Simulation summary

1. cubic HfPtNi$_4$ (F$\bar{4}$3m, #216), Hf$_{\mathrm{Ni}}^{0}$ defect, 24-atom cell: DFT-PBEsol density of states within about 0.4 eV of the Fermi energy 0.916 states/eV per atom
2. rhombohedral CoPdGe$_2$Si$_2$ (R3m, #160): HSEsol density of states within about 0.2 eV of the Fermi energy 0.176 states/eV per atom